| compound | case | functional | remark | result |
|---|---|---|---|---|
| thermal ALD of Al3Ti on Al-terminated Al3Ti(110) from Ti(N(CH3)2)3Cp, then Al(CH3)2Cl, then H2 | doses: 10 Pa for 2 s then 100 Pa for 10 s then 100 Pa for 10 s, with 5 s purges | a mean-field microkinetic model on optB88-vdW//rev-vdW-DF2 (worse than guessing on published processes) | this model missed its lab check; the model has no sink for the precursor's carbon, so any that stays limits growth; saturation is unsure, as dense layers rebuild the surface; no growth of Al3Ti, with solid TiC favoured; that may be false, as this functional puts deposition too far uphill; the co-reactant alone keeps depositing its own metal; not yet steady | net number of Al atoms deposited per unit area per cycle at 300 °C -0.035 atoms/nm²; net number of Ti atoms deposited per unit area per cycle at 300 °C -0.013 atoms/nm² |
| thermal ALD of RuAl on Al/Ru-terminated RuAl(110) from Ru(chd)(CO)3, then AlH(CH3)2 | doses: 10 Pa for 2 s then 100 Pa for 10 s, with 5 s purges, chd: 1,3-cyclohexadiene | a mean-field microkinetic model on RPBE//rev-vdW-DF2 (worse than guessing on published processes) | this model missed its lab check; growth from the precursor alone may be false; the model has no sink for the precursor's carbon, so any that stays limits growth; no growth of RuAl, with solid C favoured; that may be false, as this functional puts deposition too far uphill | net number of Al atoms deposited per unit area per cycle at 400 °C 0.00 atoms/nm²; net number of Ru atoms deposited per unit area per cycle at 400 °C 0.00 atoms/nm² |
| thermal ALD of ZrAl3 on Al-terminated D023-ZrAl3(110) from Zr(N(CH3)2)3Cp, then AlH3(N(CH3)3) | doses: 10 Pa for 2 s then 100 Pa for 10 s, with 5 s purges | a mean-field microkinetic model on RPBE//rev-vdW-DF2 (worse than guessing on published processes) | this model missed its lab check; the model has no sink for the precursor's carbon, so any that stays limits growth; the cycles deposit an excess of the co-reactant's metal; the co-reactant alone keeps depositing its own metal | net number of Al atoms deposited per unit area per cycle at 100 °C 300 atoms/nm²; net number of Zr atoms deposited per unit area per cycle at 100 °C 0.00 atoms/nm²; net number of Al atoms deposited per unit area per cycle at 200 °C 50000 atoms/nm²; net number of Zr atoms deposited per unit area per cycle at 200 °C 0.00 atoms/nm²; net number of Al atoms deposited per unit area per cycle at 300 °C 1.2e+06 atoms/nm²; net number of Zr atoms deposited per unit area per cycle at 300 °C 0.00 atoms/nm² |
| thermal ALD of NiAl on Al-terminated NiAl(100) from Ni(iPr-dad)2, then Al(CH3)3, then H2 | doses: 10 Pa for 2 s then 100 Pa for 10 s then 100 Pa for 10 s, with 5 s purges, iPr-dad: 1,4-diisopropyl-1,4-diazabutadiene | a mean-field microkinetic model on rev-vdW-DF2 (worse than guessing on published processes) | this model missed its lab check; the model has no sink for the precursor's carbon, so any that stays limits growth; the cycles deposit an excess of the co-reactant's metal, with solid AlN favoured; the co-reactant alone keeps depositing its own metal | net number of Al atoms deposited per unit area per cycle at 400 °C 3.9 atoms/nm²; net number of Ni atoms deposited per unit area per cycle at 400 °C 0.00 atoms/nm² |
| thermal ALD of CuAl on Al/Cu-terminated η2-CuAl(001) (axes b < c < a) from [Cu(iPr-amd)]2, then Al(C2H5)3 | doses: 10 Pa for 2 s then 100 Pa for 10 s, with 5 s purges, iPr-amd: N,N'-diisopropylacetamidinate | a mean-field microkinetic model on optB88-vdW//rev-vdW-DF2 (worse than guessing on published processes) | this model missed its lab check; growth from the precursor alone may be false; the precursor already loosens a ligand as it lands; the model has no sink for the precursor's carbon, so any that stays limits growth; no growth of CuAl, with solid C favoured; that may be false, as this functional puts deposition too far uphill; the co-reactant alone keeps depositing its own metal | net number of Al atoms deposited per unit area per cycle at 200 °C 0.00 atoms/nm²; net number of Cu atoms deposited per unit area per cycle at 200 °C 0.00 atoms/nm² |
| thermal ALD of Al3Ta on Al-terminated Al3Ta(110) from Ta(N(CH3)2)5, then AlCl3, then H2 | doses: 10 Pa for 2 s then 100 Pa for 10 s then 100 Pa for 10 s, with 5 s purges | a mean-field microkinetic model on RPBE//rev-vdW-DF2 (worse than guessing on published processes) | this model missed its lab check; the model has no sink for the precursor's carbon, so any that stays limits growth; saturation is unsure, as dense layers rebuild the surface; no growth of Al3Ta; that may be false, as this functional puts deposition too far uphill | net number of Al atoms deposited per unit area per cycle at 200 °C -0.060 atoms/nm²; net number of Ta atoms deposited per unit area per cycle at 200 °C 0.00 atoms/nm² |
| thermal ALD of RhAl on Al/Rh-terminated RhAl(110) from [RhCl(CO)2]2, then Al(C2H5)3 | doses: 10 Pa for 2 s then 100 Pa for 10 s, with 5 s purges | a mean-field microkinetic model on RPBE//rev-vdW-DF2 (worse than guessing on published processes) | this model missed its lab check; growth from the precursor alone may be false; the model has no sink for the precursor's carbon, so any that stays limits growth; unlimited, CVD-like growth from an endless supply of gas, off the film's composition, with solid C favoured; not yet steady | net number of Al atoms deposited per unit area per cycle at 300 °C 0.00 atoms/nm²; net number of Rh atoms deposited per unit area per cycle at 300 °C 0.72 atoms/nm² |
| thermal ALD of Ni2Al3 on Al-terminated Ni2Al3(10-11) using Ni(CH2CHCH2)2 followed by Al(N(CH3)2)3 and then H2 | doses: 10 Pa for 2 s then 100 Pa for 10 s then 100 Pa for 10 s, with 5 s purges | a mean-field microkinetic model on optB88-vdW//rev-vdW-DF2 (worse than guessing on published processes) | this model missed its lab check; growth from the precursor alone may be false; the precursor already loosens a ligand as it lands; the model has no sink for the precursor's carbon, so any that stays limits growth; no growth of Ni2Al3, with solid C favoured; that may be false, as this functional puts deposition too far uphill | net number of Al atoms deposited per unit area per cycle at 100 °C 0.00 atoms/nm²; net number of Ni atoms deposited per unit area per cycle at 100 °C 0.00 atoms/nm²; net number of Al atoms deposited per unit area per cycle at 300 °C 0.058 atoms/nm²; net number of Ni atoms deposited per unit area per cycle at 300 °C 0.10 atoms/nm² |
| thermal ALD of CuAl2 on Al/Cu-terminated θ-CuAl2(101) from Cu(hfac)(vtms), then AlI3, then H2 | doses: 10 Pa for 2 s then 100 Pa for 10 s then 100 Pa for 10 s, with 5 s purges, hfac: hexafluoroacetylacetonate, vtms: vinyltrimethylsilane, SiC5H12 | a mean-field microkinetic model on rev-vdW-DF2 (worse than guessing on published processes) | this model missed its lab check; the precursor already loosens a ligand as it lands; the model has no sink for the precursor's carbon, so any that stays limits growth; saturation is unsure, as dense layers rebuild the surface; no growth of CuAl2, with solid C favoured; that may be false, as this functional puts deposition too far uphill; not yet steady | net number of Al atoms deposited per unit area per cycle at 200 °C -0.012 atoms/nm²; net number of Cu atoms deposited per unit area per cycle at 200 °C 0.00 atoms/nm² |
| IrCl(CO)3/Al(C2H5)3 thermal ALD of IrAl (IrCl(CO)3 dosed first) on Al/Ir-terminated IrAl(110) | doses: 10 Pa for 2 s then 100 Pa for 10 s, with 5 s purges | a mean-field microkinetic model on optB88-vdW//rev-vdW-DF2 (worse than guessing on published processes) | this model missed its lab check; growth from the precursor alone may be false; the model has no sink for the precursor's carbon, so any that stays limits growth; saturation is unsure, as dense layers rebuild the surface; no growth of IrAl; that may be false, as this functional puts deposition too far uphill | net number of Al atoms deposited per unit area per cycle at 100 °C 0.00 atoms/nm²; net number of Ir atoms deposited per unit area per cycle at 100 °C 0.12 atoms/nm² |